{"compound": "BeZn2S2Te", "space_group": "Imm2", "method": "r²SCAN", "E_form [eV/atom]": -0.8}
{"compound": "ScInAlN3 (11-20)", "space_group": "P3m1", "system": "slab thickness = 9.4 Å", "method": "PBE", "electron affinity [eV]": 3.6}
{"compound": "Sc3AlN4 (11-20)", "space_group": "R-3m", "system": "slab thickness = 4.6 Å", "method": "HSE06", "electron affinity [eV]": 2.9}
{"compound": "VMnAlB2", "space_group": "Amm2", "system": "(010) surface, 7.3 Å film", "method": "PBEsol", "remark": "doubtful", "density of states within about 0.2 eV of the Fermi energy [states/eV per atom]": 0.868}
{"compound": "TiPt2S2Se4", "system": "freestanding sheet", "method": "revPBE", "me* [m0]": 0.90}
{"compound": "In2PAs (100)", "space_group": "Pmn21", "system": "slab thickness = 4.3 Å", "method": "PET-OMat-S (machine-learned potential)", "γ_surf [J/m²]": 0.4}
{"compound": "WMoO6", "space_group": "Pm", "system": "freestanding sheet, 2-layer", "method": "rev-vdW-DF2", "⟨dNN⟩ [Å]": 1.787, "vertical height h between the lowest and highest atoms [Å]": 13.57, "average interlayer spacing [Å]": 7.214}
{"compound": "Al3GaSb2As2", "space_group": "Cmm2", "method": "PBEsol", "computed electronic band gap [eV]": 0.4}